NaCuTiS₃ in Pnma, #62, point defect N(S), 4c (0.09, 0.25, 0.57) by r2SCAN with HSE06 band edges => unpaired electrons (charge 0) 1, unpaired electrons (charge -1) 0.00
C₆H₇NO₂S in Pc, #7 by r2SCAN+rVV10 with HSE06 band edges => p type limit above valence band 1.55 eV
AlICl₆ in P2₁, #4, point defect Mg(Al), chemical potential limit: equilibrium with host decomposition phases by r2SCAN+rVV10 with HSE06 band edges => formation energy with Fermi level at valence band top (charge +1) 0.65 eV, formation energy with Fermi level at valence band top (charge 0) 0.82 eV, formation energy with Fermi level at valence band top (charge -1) 2.40 eV
Ca₂ScSbO₆ in P2₁/c, #14, point defect Ca(Sc) by r2SCAN with HSE06 band edges => emission width at 300 K (electron capture at charge 0) 0.74 eV
Zn₂SnSiP₄ in I4̄, #82, point defect C(P), at the chemical potential limit most favorable to the defect by r2SCAN with HSE06 band edges => formation energy with Fermi level in mid gap 1.94 eV
(110) anti-bixbyite Mg₃P₂ surface, top layer Mg₃P, then 2 P, from the bulk band edges by HSE06 hybrid DFT => electron affinity 3.20 eV
Li2SrGeS4 in I-42m, (100) surface, ending in 2 S over Li2SrGe, from the bulk band edges by HSE06 hybrid DFT => electron affinity 3.96 eV
AgPtTeO6 in C2/c, (110) surface, ending in PtO (out of PtTeO2) over half a plane of O, half a plane of O, TeO (out of PtTeO2) and O by r2SCAN meta-GGA => work function 6.26 eV
hexagonal La₂O₃, Sr(La)-Hᵢ associate by PBE0 => binding energy (positive if they attract) (Sr_La(-1) + H_i(+1) → Sr_La–H_i(0)) 0.27 eV, binding energy (positive if they attract) (Sr_La(-1) + H_i(-1) → Sr_La–H_i(-2)) -0.08 eV
HfZrO4 in Pc, vacancy of O next to interstitial H, an ordered alloy by HSE06 hybrid DFT => transition level above valence band (-1/-2) 5.18 eV, transition level below conduction band (-1/-2) 0.41 eV, transition level above valence band (-2/-3) 5.38 eV, transition level below conduction band (-2/-3) 0.20 eV
CuGa₃As₂Se₂ in P4̄m2, #115, point defect V(Ga), 1d (0, 0, 0.5), growth limit minimizing the defect's ΔH_f by r2SCAN with HSE06 band edges => formation energy with Fermi level in mid gap 2.20 eV
stibnite Sb₂S₃, point defect Sn(Sb), 4c position, (x, y, z) = (0.35, 0.25, 0.97), growth chemical potentials minimizing the defect's E_form by r2SCAN+rVV10 with HSE06 band edges (remark: further charges may be stable) => formation energy with Fermi level at valence band top (charge +1) -0.05 eV, formation energy with Fermi level at valence band top (charge 0) 0.69 eV, formation energy with Fermi level at valence band top (charge -1) 1.24 eV
(001) BaMnB₂O₅ surface in P2₁/c, #14, top layer Mn, then O, from the bulk band edges by r2SCAN+U => electron affinity 1.43 eV
C in Fd-3m, Al on C's site next to interstitial C by HSE06 hybrid DFT (remark: Al_C–C_i(+3) has rearranged away from the named sites; Al_C–C_i(+3) may not be converged) => binding energy (positive if they attract) (Fermi level at the valence band's top) 4.91 eV
corundum (Al₂O₃), C(Al)-Zr(Al) associate by HSE06 hybrid DFT (remark: C_Al–Zr_Al(-4) has rearranged away from the named sites; the host may rearrange around C_Al–Zr_Al(-4)) => net spin moment (charge -4) 0 μB
1T-PtS₂ in P3̄m1, #164, point defect Cl(S) by r2SCAN+rVV10 with HSE06 band edges => unpaired electrons (charge +1) 0.00, unpaired electrons (charge 0) 1
perovskite SrSnO₃ in Pnma, #62, point defect V(Sr), at the chemical potential limit most favorable to the defect by r2SCAN with HSE06 band edges => formation energy with Fermi level in mid gap 3.06 eV
CaAl2SiO6 in Cc, Al on Ca's site by r2SCAN with HSE06 band edges => emission width at 300 K (hole capture at charge 0) 0.86 eV
SrIn2O4 in Pnma, N on O's site, site 4c at 0.29 0.25 0.83, in the growth that favours it most by r2SCAN with HSE06 band edges (remark: further charges may be stable) => formation energy with Fermi level at valence band top (charge +3) 0.02 eV, formation energy with Fermi level at valence band top (charge 0) 2.68 eV, formation energy with Fermi level at valence band top (charge -1) 4.60 eV
Y5BiTe5 in C2/m, (010) surface, ending in Y5BiTe5 over Y5BiTe5 by r2SCAN+rVV10 => work function 3.35 eV
WO(P2O7) in C2/m, C on O's site, site 8j at 0.11 0.26 0.11 by r2SCAN+rVV10 with HSE06 band edges (remark: further charges may be stable) => transition level above valence band (+4/+2) 2.19 eV, transition level below conduction band (+4/+2) 1.40 eV, transition level above valence band (+2/+1) 2.22 eV, transition level below conduction band (+2/+1) 1.38 eV, transition level above valence band (+1/0) 2.33 eV, transition level below conduction band (+1/0) 1.27 eV
LaYTe₃ in Cmcm, #63, point defect F(Te), 8f (0, 0.35, 0.56) by HSE06 hybrid DFT => transition level above valence band (+1/0) 0.55 eV, transition level below conduction band (+1/0) 0.02 eV
Mg2V2O7 in P-1, self-trapped electron by r2SCAN meta-GGA => trapping energy 0.83 eV, level below conduction band 1.76 eV, distortion energy 0.93 eV, hopping barrier 0.33 eV
Pt₃In₂ in P6₃/mmc, #194, point defect V(Pt) (q = 0), Pt-rich by r2SCAN meta-GGA => unrelaxed formation energy 1.67 eV, change of net moment 0.0 μB